[r2SCAN on r2SCAN+rVV10 geometries] hydroxylated monoclinic ZrO2(-111) surface (4.5 bridging OH/nm²), surface O atom (bonded to H and Zr; 0.8 Å above the adsorbate-free surface's top heavy atom) beside intact adsorbed Ti(NMe2)4, coverage 0.75 per nm² (remark: a bond of the surface opens): O Bader charge (ground state) = -1.27 e, net Bader charge of the core-ionized oxygen atom, core-hole charge included = -0.84 e
[r2SCAN-D4/SMD//B3LYP-D4] Si–N bond cleavage by F⁻ in the silicon nitride cluster model Si(OH)3-NHSi(NH2)3 in aqueous solution, 3 further explicit waters, etchant at 1 mol/L, associative path (remark: this method missed its lab check; the change with temperature is unreliable; ωB97M-V's Si-N barriers are far below those from measured etch rates): log10 of the Eyring rate constant per bond (s⁻¹) at 80 °C and 1 M etchant = 2.3